Compound	Space group	System	Method	Solution energy of Sb [eV]	Solution energy of Sb referenced to its chemical potential at saturation [eV]	Change in crystal volume on incorporating a single antimony impurity [Å3]	Excess of the dissolution enthalpy at saturation over its element-referenced value [eV]
Ti<sub>2</sub>Ge<sub>3</sub>Si	Pmma, #51	dilute Sb solute	r2SCAN	1.04	1.04	12.2	0.00